First-principles data

We ran LDA on NiRhAs2Se6 (C2) (remark: doubtful: the cell and its end members may not have kept one structure) and found that its energy of mixing from NiAsSe3 and RhAsSe3 in the C2/m structure is 15.51 meV/atom.